DFT results

r2SCAN predicts that the (151) face of U-Sn compound USn2 (Cmmm) has a surface energy of 0.99 J/m2.
r2SCAN predicts that the (21-1) surface of Na3InBi2 (P21/c) (remark: on (21−1), O next to Na, H to Bi) has an energy of H2O's fragments side by side in r2SCAN of -0.60 eV.
r2SCAN gives the Mg-Au compound MgAu (Pm-3m) (no spin) a volume of 17.9 Å³/atom.
r2SCAN gives Cd2SnGeP4 (I-4) a net moment of 0.00 μB/atom.
r2SCAN gives the (110) face of Co4Ga3Ge (cobalt gallium germanide) (Im-3m) (slab: large) an adsorption energy of H by r2SCAN of -0.39 eV, an adsorption energy of S by r2SCAN of -1.54 eV and an adsorption energy of H less that of S by r2SCAN of 1.15 eV.
r2SCAN+U gives Cr2NbO6 (chromium niobium oxide) (P42/mnm) an energy of formation of -2.51 eV/atom.
r2SCAN predicts that Sc3Te2Se2 (C2/m) has an energy of formation of -1.69 eV/atom.
r2SCAN gives the (001) face of Fe-Ga-Al compound Fe3GaAl2 (P4/mmm) (remark: on (001), next to Fe) a barrier to splitting gaseous N2 in r2SCAN of 2.44 eV and a transition-state energy for splitting N2 in r2SCAN of 2.440 eV.
r2SCAN predicts that Rb2TiAs2O8 (Pnma) has an energy of formation of -2.04 eV/atom.
r2SCAN, against HSE06's band edges gives H_i in K2Te2 (potassium telluride) (P63/mmc) a defect's deepest level, from the nearer band edge of 0.48 eV, a defect's acceptor level, above the valence-band top of 0.98 eV and a formation energy of interstitial H⁺ at the valence-band top of 1.22 eV.
r2SCAN predicts that InTe3 (indium telluride) (P1) has an energy of formation of -0.26 eV/atom.
r2SCAN+U predicts that Ge2V2O7 (11-1) (C2/c) has an adsorption energy of H2O on a metal or metalloid ion of -1.09 eV, an adsorption energy of CO on a metal or metalloid ion of -0.50 eV and an adsorption energy of CO on a metal or metalloid ion less that of H2O of 0.60 eV.
r2SCAN gives Al35RuN36 (aluminum ruthenium nitride) (P3m1) an energy of formation of -1.53 eV/atom.
r2SCAN predicts that Ag2PdF5 (silver palladium fluoride) (C2/c) has a volume of 14.3 Å³/atom.
r2SCAN, against HSE06's band edges predicts that Co_Ge in GaGeO3 (P-31m) has a defect's donor level, below the conduction-band bottom of 2.77 eV, a defect's acceptor level, above the valence-band top of 1.85 eV, a defect's deepest level, from the nearer band edge of 1.85 eV, a peak of the defect's emission of 1.27 eV and a defect's classical barrier to capture of 0.50 eV.
r2SCAN gives La2Sb3O9H3 (Pnma) an electronic permittivity by r2SCAN of 4.14.
the RPA on the rivals' mixture (on r2SCAN's orbitals) gives Mn5Si3-type Zr5Si3 an energy above the rivals' mixture by the RPA of 20 meV per atom.
HSE06 gives MgSO4 (Cmcm) a calculated band gap of 7.79 eV.
r2SCAN+rVV10 predicts that Pb6O(BO3)3Br (Pbcm) has an energy of formation of -1.83 eV/atom.
r2SCAN predicts that YbY15Pt16P16 (ytterbium yttrium platinum phosphide) (Fmm2) (remark: the magnetic order is undecided) has a largest atomic moment of 0.34 μB, a magnetisation of 0.00 T and a size of the spin polarisation at Fermi level of 0.00 %.
r2SCAN predicts that tetragonal GdSi2 (107) has a surface energy of 0.70 J/m2.
r2SCAN+U with 3 eV on Ti predicts that the (0001) face of pyrophanite (MnTiO3) (R-3) (on: anion, u: Ti 3.0) has an adsorption energy of H on an anion of 0.56 eV.
r2SCAN gives Y3ZnN (yttrium zinc nitride) (Pm-3m) a shear modulus of 66 GPa and a Young's modulus of 158 GPa.
r2SCAN predicts that the (0001) face of MgZr2N (magnesium zirconium nitride) (R-3m) has a surface energy of 1.28 J/m2.